Simulation summary

| Crystal | Case | Theory | Remark | ¹¹⁵In NMR quadrupolar coupling parameter C_Q [MHz] | Quadrupolar asymmetry parameter η_Q |
|---|---|---|---|---|---|
| amorphous phase of In-Ga-Zn-O with 3:2:1 cation stoichiometry | In atom (neighbours O at 2.07, 2.12, 2.23, 2.39 and 2.39 Å; H at 1.77 Å; nearest metal In at 3.12 Å; 1.77 Å from the defect) at an O vacancy holding two H (charge 0; as two H on metals; the missing O was bonded to 3 In and 1 Ga; nearest metals In at 2.1 Å, Ga at 2.2 Å, In at 2.4 Å, In at 2.4 Å and Ga at 3.7 Å) | HSE06 on r²SCAN geometries | such values missed their lab check, which had only other elements; a learned potential made the glass | 422 | 0.80 |
| amorphous In-Zn mixed oxide with a molar In-to-Zn ratio of 2:1 | In atom (bonded to 5 O; 3.99 Å from the defect) at an O vacancy with one H 3.8 Å away (charge -1; as H on metal; the missing O was bonded to 3 In and 1 Zn; the metals nearest to the vacant site are Zn at 1.8 Å, In at 1.8 Å, In at 2.2 Å, Zn at 2.9 Å and In at 3.2 Å) | r2SCAN | such values missed their lab check, which had only other elements; a learned potential made the glass; it may ionize in a larger cell; metals trap two of the electrons, and in HSE06 such forms are almost never as stable as charge +1 | -148 | 0.16 |
| amorphous In-Ga mixed oxide with a molar In-to-Ga ratio of 2:1 | In atom (bonded to 5 O; to 6 O without the defect; 3.63 Å from the defect) at interstitial H (charge -1; as H on metal; nearest metals In at 1.8 Å, In at 2.0 Å, In at 3.0 Å, In at 3.4 Å and Ga at 3.5 Å) | r2SCAN | such values missed their lab check, which had only other elements; a learned potential made the glass; usually not the lowest form at this charge; includes a lasting rearrangement of the glass | 330 | 0.82 |
| amorphous In-Zn mixed oxide with a molar In-to-Zn ratio of 5:1 | In atom (bonded to 5 O; 3.49 Å from the defect) at interstitial H (charge -1; as H on metal; nearest metals In at 1.9 Å, In at 1.9 Å, In at 3.2 Å, In at 3.2 Å and In at 3.5 Å) | r2SCAN | such values missed their lab check, which had only other elements; a learned potential made the glass; usually not the lowest form at this charge; includes a lasting rearrangement of the glass | -296 | 0.62 |